According to B2GP-PLYP-D3(BJ)//ωB97X-D3(BJ), gaseous WFCl2 (name: dichlorofluorotungsten) (remark: not checked against measurements; a ground state's spin is unsure) has an ionization energy (adiabatic) of 8.21 eV, an AEA of 1.42 eV and a vertical detachment energy of the anion of 2.38 eV.

At the hybrid DFT (HSE06) level, the H2O/2OH defect from one additional water molecule in amorphous In-Ga-Zn-O (cation composition 10:1:1) (at a site beside a void where it rests at charge 0 as two hydroxyls, with O bonded to In at 2.12 Å, In at 2.29 Å, In at 2.30 Å, and O bonded to In at 2.09 Å, In at 2.14 Å, Fermi level at the conduction band minimum, against water vapour) (remark: a learned potential made the glass; not checked against measurements, and a related check on crystals missed; without dispersion; one site in one model) shows a defect formation energy, q = 0 of -0.98 eV.

According to HSE06 on r2SCAN geometries, an O atom (neighbours Ga at 1.83 Å (which has 4 O), In at 2.20 Å (5 O), In at 2.26 Å (6 O), In at 2.42 Å (6 O); 3.34 Å from the defect) at an O vacancy (charge +1; the missing O was bonded to 2 In and 1 Ga; nearest metals In at 2.0 Å, Ga at 2.0 Å, In at 2.1 Å, Ga at 3.3 Å and Zn at 3.5 Å) in amorphous InGaZnO4 generated with a cooling rate of 3 K/ps (remark: not checked against measurements; a learned potential made the glass; it may ionize in a larger cell; this form is never the stable one in HSE06) has an isotropic component of the ¹⁷O hyperfine tensor of -52.4 MHz, a smallest-magnitude ¹⁷O A-tensor principal component of -43.4 MHz, an intermediate-magnitude principal value of the ¹⁷O hyperfine tensor of -43.8 MHz and a principal ¹⁷O hyperfine coupling constant of largest magnitude of -70.2 MHz.

According to LAK on r2SCAN geometries, an O atom (bonded to 3 In and 1 Zn at 2.00 to 2.32 Å) in amorphous InGaZnO_x (In/Ga/Zn molar ratio 4/1/1) (defect-free, melt-quenched sample 4) (remark: such values missed their lab check; a learned potential made the glass) has a ¹⁷O C_Q of -2.54 MHz.

At the r2SCAN+rVV10//rev-vdW-DF2 level, the elementary step SiF2N(CH3)2* + * → N(CH3)2* + SiF2* on tetragonal MoSi2(112) with Si termination (remark: not checked against measurements) shows a reaction energy relative to isolated adsorbed species, without coadsorbate interactions of 0.58 eV.

At the PBEsol on rescaled r2SCAN geometries (VASP) level, Ge_Al at the (111) intrinsic stacking fault in Al [Fm-3m] (remark: not checked against measurements) shows a ΔE_seg (site adjacent to the fault plane, nearest position, negative = segregation favored) of -0.063 eV.

According to PBE0-D3(BJ) on r2SCAN+rVV10 geometries, the reaction Hf-N + HF → Hf-F + H-N of one molecule with one Hf-N bond in amorphous Hf2Si2O5N2 (at one 2.09 Å bond picked for a low transition state, with the attacked Hf bonded to 3 O and 3 N, and the leaving N to 1 Si and 2 Hf at angles of 111° and 122° to the bond) (remark: a learned potential made the glass) has a calculated Eg (Γ point, unreacted cell without the molecule) of 4.96 eV.

According to B3LYP-D4/C-PCM with 12 explicit outer waters, the [Bi(C3H4N2)(H2O)7]3+ cation in aqueous media (dodecahedral, singlet, ligand bound by 1 ring N, protonated at ring N; ligand, in any protonation state: imidazole) has a mean coordination bond length ⟨Bi–N(ring)⟩ of 2.409 Å, a mean Bi–O(water) bond distance of 2.581 Å, a number of H-bonds donated by the solute to the outer waters of 14 and a total number of HBs accepted from the outer solvating waters of 4.

According to RPBE + dilute-defect thermodynamics, Rh2Si [Pnma] (off-stoichiometric, +0.2 at.% Si) (remark: the same calculation in r2SCAN missed its lab check on diffusion in compounds) has a c-axis effective activation energy for diffusion mediated by Rh vacancies at 300 °C, E_f + Em of 1.89 eV, an effective activation energy for diffusion along c via the Si antisite-vacancy pair at 300 °C (formation + migration) of 1.30 eV, a Q_eff (Rh interstitial, ∥ c, 300 °C), formation plus migration of 5.18 eV and a Q_eff (Si interstitial, ∥ c, 300 °C), formation plus migration of 2.92 eV.

According to B2GP-PLYP-D3(BJ)//ωB97X-D3(BJ), the gas-phase ion-pair formation e⁻ + WCpH → WH⁺ + Cp⁻ + e⁻ (remark: not checked against measurements) has a thermochemical threshold Eth(0 K) of 10.52 eV.

According to HSE06 on r2SCAN geometries, an O atom (neighbours Zn at 1.91 Å (which has 4 O), Zn at 1.95 Å (3 O), Zn at 1.97 Å (4 O), Zn at 2.11 Å (4 O); 2.5 Å from the defect) at an O vacancy holding two H (charge +1; as two H on metals; the missing O was bonded to 1 In and 3 Zn; nearest metals Zn at 1.7 Å, In at 1.9 Å, Zn at 2.2 Å, Zn at 2.7 Å and In at 3.2 Å) in In-Zn-O in the amorphous phase (In:Zn at. ratio 1:2) (remark: a learned potential made the glass; this form is never the stable one in HSE06) has an isotropic component of the ¹⁷O hyperfine tensor of -23.4 MHz, a smallest-magnitude ¹⁷O A-tensor principal component of -8.2 MHz, an intermediate-magnitude principal value of the ¹⁷O hyperfine tensor of -8.5 MHz and a principal ¹⁷O hyperfine coupling constant of largest magnitude of -53.5 MHz.

At the LC-ωPBE-D3(BJ)/SMD//B3LYP-D4 level, Ga–O bond cleavage in Ga(OH)2(H2O)-OGa(OH)2(H2O) (a cluster model of Ga2O3) by HBr in aqueous solution (via initial addition of the incoming ligand to the metal, 1 M etchant as a preformed complex, 3 added explicit waters) (remark: this method missed its lab check; in ωB97M-V/SMD it lies below a neighboring minimum, so is no barrier from that side; includes the metal's uptake of water; the metal may hold too few waters; forms with a further bridge, which can be much lower, were left out) shows a Gibbs free energy of the first transition state (Ga-Br bond formation) relative to the separated reactants at 25 °C of -15.1 kJ mol⁻¹.